Calculated properties

When tetragonal ordered Hf0.25Zr0.25Ti0.5Se2 (P422, No. 89) is calculated with PBEsol, the volume is 22.1 Å^3/atom.

When rhombohedral ordered Si0.5Ge0.25Sn0.25 (R3m, No. 160) (-1% uniaxial strain along [0001]) is calculated with GFN1-xTB (tight binding), the volume is 24.5 Å^3/atom.